{"compound": "AlIr", "space_group": "Pm-3m", "system": "silver diffusing by the vacancy mechanism, on Al's site, paired with a vacancy of Al", "method": "PBEsol on r2SCAN geometries", "remark": "the same calculation in r2SCAN missed its lab check; may not be converged with the cell's size", "diffusion activation energy at constant vacancy concentration [eV]": 2.88}